DFT results

[PET-OMat-S (machine-learned potential)] ordered ScTe0.5Se0.5 in No. 194 (remark: without LO-TO splitting): maximum zone-center phonon frequency (no LO-TO splitting) = 248 1/cm
[r²SCAN] ordered Mg0.75Hg0.25S in No. 215, (110) biaxial strain, ε∥ = +3%, ε⊥ = 0 (remark: without LO-TO splitting): maximum zone-center phonon frequency (no LO-TO splitting) = 310 1/cm
[GGA-PBEsol] Li3TaSSe3 in No. 160 (remark: without LO-TO splitting): maximum zone-center phonon frequency (no LO-TO splitting) = 447 1/cm
[PET-MAD-S 1.6 (machine-learned potential)] BaCu2Al in No. 166, ε = +2.25% along [0001], all other strain components zero (remark: doubtful: a control may not isolate what it is meant to, or may not be quite as described; without LO-TO splitting): maximum zone-center phonon frequency (no LO-TO splitting) = 301 1/cm
[optPBE-vdW] ordered In0.25Ga0.75Te0.5S0.5 in No. 156 (remark: without LO-TO splitting): maximum zone-center phonon frequency (no LO-TO splitting) = 280 1/cm
[r²SCAN] ordered Cd0.5Hg0.25Zn0.25S in No. 160 (remark: without LO-TO splitting): maximum zone-center phonon frequency (no LO-TO splitting) = 323 1/cm
[PET-OMat-S (machine-learned potential)] hexagonal rhodium monoboride (remark: without LO-TO splitting): maximum zone-center phonon frequency (no LO-TO splitting) = 502 1/cm
[GGA-PBEsol] SrCaO2 in R-3m, -1.5% biaxial strain in the (11-20) plane (remark: without LO-TO splitting): maximum zone-center phonon frequency (no LO-TO splitting) = 457 1/cm